First-principles data

Q: What does r2SCANh give for pyrophanite (manganese titanate) (R-3) (r2SCAN+U relaxed structure)?
A: The calculated band gap is 3.1 eV.